Calculated properties

## PuAuAs2 (P4/nmm, no. 129)
DFT-r2SCAN results
states at Fermi level with spin-orbit coupling: 0.64 per eV per atom

## Sn8Bi (I4/mmm, no. 139)
DFT-r2SCAN results
states at Fermi level with spin-orbit coupling: 0.52 per eV per atom

## Ni2Pd6Pt (C2/m, no. 12)
DFT-r2SCAN results
states at Fermi level with spin-orbit coupling: 0.91 per eV per atom

## Ta2FeNi (Amm2, no. 38)
DFT-r2SCAN results
states at Fermi level with spin-orbit coupling: 0.32 per eV per atom
cohesive energy with spin-orbit coupling: 6.13 eV/atom

## Hf4TaRu5 (P4/mmm, no. 123)
DFT-r2SCAN results
states at Fermi level with spin-orbit coupling: 0.39 per eV per atom
cohesive energy with spin-orbit coupling: 6.98 eV/atom

## SrIrZnGa (R3m, no. 160)
DFT-r2SCAN results
states at Fermi level with spin-orbit coupling: 0.44 per eV per atom

## Ti2TaIr3 (Pmma, no. 51)
DFT-r2SCAN results
states at Fermi level with spin-orbit coupling: 0.84 per eV per atom
cohesive energy with spin-orbit coupling: 6.81 eV/atom

## PaRuGa2 (P2_1/m, no. 11)
DFT-r2SCAN results
states at Fermi level with spin-orbit coupling: 0.69 per eV per atom

## La3Pt2Sn4 (C2/m, no. 12)
DFT-r2SCAN results
states at Fermi level with spin-orbit coupling: 0.58 per eV per atom

## Nb3VIr4 (P2/m, no. 10)
DFT-r2SCAN results
states at Fermi level with spin-orbit coupling: 0.72 per eV per atom
cohesive energy with spin-orbit coupling: 6.71 eV/atom

## FrTi3F9 (C2/m, no. 12)
r2SCAN+U results
states at Fermi level with spin-orbit coupling: 0.23 per eV per atom

## Ni5PdPt6 (Cmmm, no. 65)
DFT-r2SCAN results
states at Fermi level with spin-orbit coupling: 0.94 per eV per atom

## Fe5Ni2Ir (I4/mmm, no. 139)
DFT-r2SCAN results
states at Fermi level with spin-orbit coupling: 0.74 per eV per atom
cohesive energy with spin-orbit coupling: 4.89 eV/atom

## cubic Laves phase HoPt2
DFT-r2SCAN results
states at Fermi level with spin-orbit coupling: 0.45 per eV per atom

## Pd4Ag2Au3 (C2/m, no. 12)
DFT-r2SCAN results
states at Fermi level with spin-orbit coupling: 0.42 per eV per atom

## ScHfTi (P-6m2, no. 187)
DFT-r2SCAN results
states at Fermi level with spin-orbit coupling: 0.81 per eV per atom
cohesive energy with spin-orbit coupling: 4.84 eV/atom

## SrPt2Zn9 (I41/amd)
DFT-r2SCAN results
states at Fermi level with spin-orbit coupling: 0.48 per eV per atom

## ReTc2N (P-6m2)
DFT-r2SCAN results
states at Fermi level with spin-orbit coupling: 0.45 per eV per atom

## FeRuSb6 (C2/m)
r2SCAN+rVV10 results
states at Fermi level with spin-orbit coupling: 0.19 per eV per atom

## La2NiAu (P2_1/m, no. 11)
DFT-r2SCAN results
states at Fermi level with spin-orbit coupling: 0.78 per eV per atom

## NaLi3U2Se6 (C2/m)
DFT-r2SCAN results
states at Fermi level with spin-orbit coupling: 0.43 per eV per atom

## VCrIrAl (F-43m, no. 216)
DFT-r2SCAN results
states at Fermi level with spin-orbit coupling: 0.51 per eV per atom
cohesive energy with spin-orbit coupling: 5.07 eV/atom

## Ba4TiIr3O12 (R-3m)
DFT-r2SCAN results
states at Fermi level with spin-orbit coupling: 0.40 per eV per atom

## Ni2Au2Zn3 (C2/m, no. 12)
DFT-r2SCAN results
states at Fermi level with spin-orbit coupling: 0.45 per eV per atom